Computed values

Calculations on BiAsSe3 (space group R3m) with vdW-DF-C09 yield a Hill shear modulus of 27.13 GPa, an isotropic Young's modulus in the Voigt–Reuss–Hill (VRH) scheme of 67.23 GPa, an elastic tensor component C11 of 97.69 GPa, an elastic tensor component C12 of 26.73 GPa and an elastic tensor component C13 of 27.70 GPa.

Calculations on trigonal HfTiSe2Te2 (space group P-3m1, No. 164) with LDA yield a DOS within ~0.4 eV of EF of 0.519 states/eV per atom.

Calculations on tetragonal Fr2SnI4(100) surface (space group I4/mmm, No. 139) (d_slab = 15.3 Å) with PBEsol yield a valence band maximum below the vacuum level of 4.63 eV.

Calculations on tetragonal Ca3La4(101) surface (space group I4/mmm, No. 139) (d_slab = 11.1 Å) with r2SCAN yield a DOS within ~0.2 eV of EF of 1.342 states/eV per atom.

Calculations on a neutral Al vacancy (5-fold site) in La3Au8Al3 (space group P-1) (28-atom cell) with HISS yield a DOS within ~0.4 eV of EF of 0.418 states/eV per atom.

Calculations on rhombohedral PdGaO2(10-10) surface (space group R-3m, No. 166) (d_slab = 8.4 Å) with PBEsol yield an E_vac − EF of 5.59 eV.

With r2SCAN, we obtain for tetragonal Ca2YCu2 (space group P4/mbm, No. 127) a DOS within ~0.4 eV of EF of 0.688 states/eV per atom.

With r2SCAN, we obtain for neutral V_Cd (site 1 of 2) in monoclinic MgCd2Zn5O8 (space group Pm, No. 6) (32-atom host supercell) a cell spin magnetic moment of 1.942 μB and a largest single-site spin moment (m_max) of 0.496 μB.